Computed values

Compound & System & Method & Remark & Decadic logarithm of the reaction rate constant in cm³ per molecule per second at 100 °C in the high-pressure limit & Decadic logarithm of the reaction rate constant in cm³ per molecule per second at 200 °C in the high-pressure limit & Decadic logarithm of the reaction rate constant in cm³ per molecule per second at 300 °C in the high-pressure limit & Decadic logarithm of the reaction rate constant in cm³ per molecule per second at 400 °C in the high-pressure limit \\
\hline
gas-phase abstraction Pt(MeCp)(CH3)3 + H → Pt(cyclo[C(CH2)CHCHCHCH])(CH3)3 + H2 & - & transition-state theory with Eckart tunneling on r2SCAN-D4//ωB97X-D3(BJ) & not checked against measurements & -10.6 & -10.6 & -10.5 & -10.5 \\
the gas-phase ligand exchange AlCl3 + Si2H6 → AlHCl2 + SiH3SiH2Cl & - & transition-state theory with Eckart tunneling on r2SCAN-D4//ωB97X-D3(BJ) & not checked against measurements & -22.4 & -20.7 & -19.5 & -18.7 \\
gas-phase reaction SiCl3(CH2CH2CH3) + SiH3NHSiH3 → SiCl2(N(SiH3)2)(CH2CH2CH3) + HCl & second reactant: a molecular model of an imide bridge; surface modeled: silicon nitride & transition-state theory with Eckart tunneling on PBE0-D3(BJ)//ωB97X-D3(BJ) & not checked against measurements; part of the path wasn't followed, so the barrier may be higher & -26.2 & -24.2 & -22.8 & -21.8 \\
gas-phase reaction HfCpCl3 + cyclo[OSiH2OSiH2OSiH2] → Hf(OSiH2OSiH2OSiH2(cyclo[CHCHCHCHCH]))Cl3 & second reactant: a molecular model of a siloxane ring of three Si; surface modeled: silica & transition-state theory with Eckart tunneling on ωB97M-V//ωB97X-D3(BJ) & not checked against measurements & -42.1 & -36.6 & -32.9 & -30.4 \\
gas-phase addition Mo((CH3)3CN)2(N(CH3)2)2 + H2O → Mo((CH3)3CNH)((CH3)3CN)(N(CH3)2)2(OH) & - & transition-state theory with Eckart tunneling on ωB97M-V//ωB97X-D3(BJ) & not checked against measurements; may be far slower at low pressure & -21.7 & -20.3 & -19.3 & -18.5 \\
the gas-phase ligand exchange Pt(acac)2 + Si2H6 → PtH(acac) + CH3C(O)CHC(CH3)OSiH2SiH3 & acac: acetylacetonate & transition-state theory with Eckart tunneling on r2SCAN-D4//ωB97X-D3(BJ) & not checked against measurements & -27.3 & -23.8 & -22.1 & -20.8 \\
the gas-phase protolysis Ir(acac)(CO)2 + HI → IrI(CO)2 + Hacac & Hacac: acetylacetone (enol), acac: acetylacetonate & transition-state theory with Eckart tunneling on ωB97M-V//ωB97X-D3(BJ) & this method missed its lab check on rates & -21.3 & -19.7 & -18.6 & -17.8 \\
the gas-phase reaction Hf(N(CH3)2)3Cp + HOSiH2OSiH2OH → Hf(OSiH2OSiH2OH)(N(CH3)2)3 + CpH & second reactant: a molecular model of a pair of neighbouring silanols; surface modeled: silica & transition-state theory with Eckart tunneling on PBE0-D3(BJ)//ωB97X-D3(BJ) & not checked against measurements; a proton relay through the neighboring OH wasn't searched, and can be far lower; another of the model's groups binds in the highest saddle, which may lie too low & -19.0 & -18.7 & -18.4 & -18.2 \\